Simulation summary

An In atom (with a share of the trapped electrons; neighbours O at 2.06 and 2.14 Å; nearest metal Zn at 2.56 Å; 2.48 Å from the defect) at an O vacancy holding one H (charge -1; as H on metal; the missing O was bonded to 2 In and 1 Ga; nearest metals Ga at 2.0 Å, In at 2.6 Å, In at 2.9 Å, Ga at 2.9 Å and Zn at 3.3 Å) in reduced-density amorphous InGaZnO4 (ρ = 5.53 g cm⁻³) was studied in LAK on r2SCAN geometries (remark: such values missed their lab check, which had only other elements; a learned potential made the glass; metals trap two of the electrons, and in HSE06 such forms are almost never as stable as charge +1), where its quadrupole coupling C_Q of ¹¹⁵In equals -574 MHz and its field-gradient asymmetry η equals 0.83.